Computed values

formula & symmetry & system & method & remark & result \\
\hline
SiF3–OSi(OH)2F + H2O (aqueous Si–O cleavage assisted by H3PO4, SiO2 cluster model) & - & with 3 extra explicit water molecules and 1 M etchant, via an associative route & ωB97M-V/SMD//B3LYP-D4 & this method missed its lab check & relative electronic energy of the pre-reactive complex (separated reactants set to zero) -60.4 kJ mol⁻¹; ΔEel (separated reactants → INT1 adduct) -62.5 kJ mol⁻¹; electronic energy of TS2 (H transfer) relative to the separated reactants -43.6 kJ mol⁻¹; E_elec rel. to isolated reactants (2nd intermediate, adduct) -62.9 kJ mol⁻¹; Eel(TS3, Si–O breaking and H transfer) − Eel(separated reactants) -37.5 kJ mol⁻¹; ΔEel(separated reactants → product complex) -42.8 kJ mol⁻¹ \\
the aqueous equilibrium [Cu(NH3)2]⁺ + NH3 + H2O ⇌ [Cu(NH3)3(H2O)]⁺ & - & - & r²SCAN-D4/SMD//B3LYP-D4 with 12 explicit outer waters & the same calculation in ωB97M-V/SMD missed its lab check; the method's mean absolute error on like measurements is 1.9 log units & log₁₀ K_bind (25 °C) 0.1 \\
wurtzite GaN with Mg on 18.8% of the cation sites and compensating vacancies on 6.25% of the N sites & - & stress-free, one quasi-random Ga39Mg9N45 cell & r²SCAN+rVV10 & not checked against measurements & thickness coupling coefficient kt² 3.1 % \\
the reaction Ti(CH3CH(CH3)O)* + H* → Ti* + CH3CH(CH3)OH* on Al-terminated γ-TiAl(110) & - & - & optB88-vdW//rev-vdW-DF2 & this method puts whole depositions too far uphill & ΔE of reaction with adsorbates at infinite separation 1.92 eV \\
α-cristobalite SiO2(101) with 4.9 single silanols per nm² & - & C atom (in C6H16HfN2; bonded to 3 H and C; one of 2 alike) of the adsorbed product of the step O-H* + O-Hf(NEtMe)3* → (O)2Hf(NEtMe)2* + HNEtMe (earlier: Hf(NEtMe)4 binds at O-H and loses NEtMe as HNEtMe), coverage 0.61 per nm² & r²SCAN ΔSCF on r²SCAN+rVV10 geometries & its lab check passed, but had no case like this; the product may have lower forms & C 1s core-electron binding energy (CEBE) from the adsorbate-free substrate's vacuum level on a scale anchored to one measured line 290.14 eV \\
amorphous Al2O3 & - & reaction Al-O + H2 → Al-H + H-O of one molecule with one Al-O bond, at one 1.72 Å bond picked for a low transition state, with the attacked Al bonded to 4 O, and the leaving O to 3 Al at angles of 127° and 148° to the bond & rev-vdW-DF2 on r²SCAN+rVV10 geometries & barely checked against measurements; a learned potential made the glass; other bonds change too; probably about 0.2 eV too low, to judge by coupled cluster on molecules; the search is unsure in glasses with a metal; the attacked bond doesn't fully break; includes a lasting rearrangement of the glass; a higher saddle may lie on the way & transition state energy ETS (referenced to the free gas and pristine glass) 1.13 eV \\
β-Si3N4 & - & B_Si, charge 0, spin 1/2, about Cs symmetry, nucleus: N with 3 Si at 1.74 to 1.75 Å, 2.81 Å from the atom with the most spin, mean of 2 alike & r²SCAN on HSE06 geometries & - & e²Qq/h (¹⁴N) -1.46 MHz; net spin within the atom's Voronoi cell 0.092 electrons \\
[WOF3(OH)(H2O)] dissolved in water & - & geometry: distorted octahedral, multiplicity: 1 & B3LYP-D4/C-PCM with no outer waters & - & oxygen–hydrogen bond length for the most positive hydrogen 0.973 Å; ZPE 125.0 kJ mol⁻¹; coordination number of tungsten 6 \\
gaseous Zr(OtBu) & - & name: (tert-butoxo)zirconium & ωB97M-V//ωB97X-D3(BJ) & - & electronic energy of the quartet relative to the doublet 0.42 eV \\
transition state of the gas-phase ligand exchange SiH3N(CH3)2 + AlH3 → SiH4 + AlH2(N(CH3)2) & - & on the singlet potential energy surface & ωB97X-D3(BJ) & - & modulus of the imaginary frequency ω‡ 119 cm^-1; silicon–aluminum interatomic distance for the additional bond joining the reactants 2.70 Å; Mayer bond order of the additional Si–Al bond between the two reactants 0.24; Hirshfeld partial charge summed over the first reactant's atoms 0.00 e \\
In-Ga-Zn oxide (amorphous, 1:3:6 metal atomic ratio) & - & O atom (bonded to 1 In, 1 Ga and 2 Zn; 3.46 Å from the defect) at an O vacancy (charge 0; the missing O was bonded to 2 Ga and 1 Zn; nearest metals Ga at 1.3 Å, Ga at 1.7 Å, Zn at 2.3 Å, Ga at 3.1 Å and Zn at 3.1 Å) & HSE06 on r²SCAN geometries & such values missed their lab check; a learned potential made the glass & ¹⁷O quadrupole coupling constant (C_Q) -2.59 MHz \\
pristine Ru(0001) & - & trichloro(cyclopentadienyl)hafnium adsorbed on a full inhibitor layer of acetylacetone (enol) (bound by Hacac → C5H7O2* + ½ H2; 2.5 per nm²), less one molecule per cell,, 10 Pa gas pressure, 1.57 nm² cell & transition-state theory on optB88-vdW//r²SCAN+rVV10 & not checked against measurements; with estimated vibrations & log₁₀ of the equilibrium fractional surface coverage of the undissociated molecule at 250 °C, reactions excluded -3.5 \\
an O vacancy in amorphous In-Ga-Zn oxide (In:Ga:Zn = 4:2:3) & - & 168-atom sample no. 3 & HSE06 (relaxed in HSE06) + transition-state theory with r²SCAN prefactors & a learned potential made the glass; not checked against measurements; corrected for the glass's own relaxation & Arrhenius Ea of defect diffusivity D, charge +2, 100–400 °C 1.70 eV; Arrhenius pre-exponential of the diffusivity as log10(D0 in cm²/s), q = +2, T = 100–400 °C 0.1 \\
added Cu atom in a-Na2Si2O5 & - & charge q = +2, EF − E_VBM = Eg/2, mean of the per-cell minimum-energy sites & PBEsol on r²SCAN geometries & not checked against measurements; a learned potential made the glass & formation energy in the Cu-rich limit (bulk Cu reference) 2.42 eV; incorporation energy relative to an isolated Cu atom -1.65 eV \\
B3-type AlN with cation-site occupancies of 4.17% Ca and 4.17% Ti & - & zero pressure, one Al44Ca2Ti2N48 SQS & r²SCAN+rVV10 & - & N effective coordination number 3.9; average bond distance of N to its bonded neighbors 1.899 Å \\
bare W(110) versus amorphous Si3N4 with 4.3 NH2 and 4.3 NH per nm² & - & initial uptake of MoCl5 after the inhibitor trimethylamine (100 Pa; a layer with a one-molecule gap in each cell wherever it stays), precursor at 10 Pa & transition-state theory on optB88-vdW//r²SCAN+rVV10 (no better than guessing on published processes) & r2SCAN+rVV10 missed its lab check on sticking probabilities; first steps on ideal surfaces, not a film's selectivity; one patch of a glass that a learned potential made; the slab has a lower form; this approach missed its lab check on selectivity; uptake on Si3N4 may be too high; uptake on W(110) is rough & log10 of the uptake rate ratio of W(110) to Si3N4 at 250 °C 0.0; log10 of the uptake rate ratio of W(110) to Si3N4 at 400 °C 0.0; log10 of the uptake rate ratio of W(110) to Si3N4 at 550 °C 0.4 \\
hydroxylated w-ZnO(0001) with a bridging OH coverage of 5.6 nm⁻² & - & surface Zn atom (bonded to 3 O, and to Cl of the adsorbate; 1.3 Å below the adsorbate-free surface's top heavy atom) beside intact adsorbed MoO2Cl2, 0.92 nm⁻² coverage & r²SCAN ΔSCF on r²SCAN+rVV10 geometries & its lab check passed, but had no case like this; the slab has an unscreened polarization field; partly dissociated, with a bond stretched by over 18%; the slab's own field lowers the top's lines by roughly 0.2 eV against the substrate's; a bond of the surface opens & zinc 2p3/2 core-electron binding energy shift (ΔCEBE) from the same level in the substrate 0.37 eV; Zn 2p3/2 core-level shift excluding final-state screening, relative to the same line of the substrate 0.31 eV \\
CoSi & P213 & one F atom captured by the Si monovacancy, F adjacent to 6 Co and 3 Si & RPBE on rescaled r²SCAN geometries & not checked against measurements & ZPE-uncorrected E_bind(F_i–vacancy) with attraction taken as positive 3.15 eV; trapping energy of interstitial fluorine at the vacancy (positive if trapping is favourable, including r2SCAN zero-point energy) 3.18 eV \\
HfO2:Y,Gd (antipolar Pbca, Y = 3.12% of cations, Gd = 3.12% of cations, compensating V_O = 1.56% of O sites) & - & zero pressure, one Hf30YGdO63 SQS & r²SCAN+rVV10 & - & average AIM (Bader) charge of Y 2.25 e; average AIM (Bader) charge of Hf 2.73 e; average AIM (Bader) charge of Gd 2.18 e; average AIM (Bader) charge of O -1.37 e \\
m-ZrO2 & - & W_Zr, net magnetization 1 μB (q = +1), 2 μB (q = 0) & HSE06 hybrid DFT & the host also self-traps holes; from an extrapolated curve; such barriers missed their lab check, and real ones can be far lower & classical thermal barrier for hole capture from the 1D configuration-coordinate model, starting charge state 0 2.17 eV \\
gas-phase reaction Zr(CH3O)(MeCp)2(CH3) → Zr(CH3O)(MeCp)(CH3) + MeCp & - & - & rev-vdW-DF2//PBE0-D3(BJ) & not checked against measurements & ΔH_298K of reaction 369.2 kJ mol⁻¹ \\
SrOs2P2 & I4/mmm & at the r2SCAN equilibrium geometry & LAK + Boltzmann transport with a constant mean free path & not checked against measurements & transverse orbital magnetoresistance Δρ/ρ at Bλ = 100 T nm (averaged over three axes) 0.39 %; transverse orbital magnetoresistance Δρ/ρ at Bλ = 1000 T nm (averaged over three axes) 23 %; longitudinal orbital MR ratio [ρ(B) − ρ(0)]/ρ(0) at Bℓ = 100 T nm, three-axis mean 0.048 %; longitudinal orbital MR ratio [ρ(B) − ρ(0)]/ρ(0) at Bℓ = 1000 T nm, three-axis mean 1.9 % \\
Sr2Pd & Pnma & structure optimized with r2SCAN, axes chosen so that c > a > b & r²SCAN + Boltzmann transport with a constant mean free path & this method missed its lab check; the bands' parts of the mean Hall coefficient nearly cancel, so unequal scattering could change even its sign & ordinary Hall coefficient for B ∥ a and ωcτ ≪ 1 at 295 K (RH < 0 for electrons) -2.91 ×10⁻¹⁰ m³/C; ordinary Hall effect (OHE) coefficient in a weak b-axis magnetic field at 295 K (negative for electrons) -5.63 ×10⁻¹⁰ m³/C; ordinary weak-field Hall coefficient at 295 K with the field along the c axis (negative for electron-like carriers) -22.4 ×10⁻¹⁰ m³/C; ordinary Hall coefficient R0 in the weak-field limit at 295 K, averaged over directions (negative for electron-like carriers) -10.3 ×10⁻¹⁰ m³/C \\
bare RuAl(110) surface & - & surface Ru atom (bonded to 6 Al and 4 Ru, and to N of the adsorbate; 0.3 Å above the adsorbate-free surface's top heavy atom; one of 2 alike) beside intact adsorbed ZrCp(NMe2)3, 1.00 nm⁻² coverage & r²SCAN on r²SCAN+rVV10 geometries & - & Bader atomic charge q(Ru) in the electronic ground state -1.56 e; QTAIM charge of Ru in the presence of the core hole, including the hole's charge -1.42 e \\